Computed values

Within SevenNet-l3i5 (machine-learned potential), VTaNbN$_3$ (P3m1) (under 12 GPa) (remark: doubtful: it relaxed to a cell whose proportions differ from the given one's by over 8%) is found to have a mean atomic volume of 9.7 Å³ per atom.

Within r2SCAN, In2CN2O2 (P63/mmc) is found to have a polycrystalline shear modulus in the Voigt-Reuss-Hill approximation of 19.57 GPa, a Young's modulus E in the Hill approximation of 56.22 GPa, an elastic modulus C$_{11}$ of 178.4 GPa, an elastic modulus C$_{12}$ of 141.0 GPa and an elastic modulus C$_{13}$ of 115.2 GPa.

Within HSE06+D3, ordered Cd$_{0.5}$Zn$_{0.5}$SnO$_2$ (Imm2) (lattice fixed to that of MgSn$_2$ZnO$_4$) is found to have a theoretical E$_g$^dir of 1.485 eV.

InBN$_2$ (P$\bar{6}$m2) was studied in LDA, where its mean atomic volume equals 14.2 Å³ per atom.

CBr4N2S3 (Pna21) (at 1 GPa) was studied in r2SCAN+D3(BJ) (remark: without LO-TO splitting), where its highest-frequency Γ mode without LO–TO splitting equals 1342 cm^-1.

Within vdW-DF, VReSe$_3$Te (Pm) (-2% biaxial strain parallel to (001)) is found to have a theoretical bandgap of 0.00 eV.

Within PBEsol+D3, CdHgZn3Se5 (Imm2) (+3% biaxial strain in the (001) plane, other dimensions held) is found to have a reciprocal of the direction-averaged inverse hole effective mass of 0.123 m_e.

BaCoO$_2$ (Cmme) (+1.5% biaxial strain parallel to (010)) was studied in PBEsol, where its net spin moment equals 0.00 Bohr magnetons per atom.